PET-MAD-S 1.6 (machine-learned potential) predicts that gallium aluminum nitride (GaAlN2) [P3m1, no. 156] (P3m1-ordered, unlike-pair fraction 12%) has an energy measured from that of the P3m1 ordering with an unlike-pair fraction of 25% of 0.282 meV/atom.

PBEsol predicts that Cu2Ga2HfSnO8 [Imm2] has a formation energy from the elements of -1.7 eV/atom.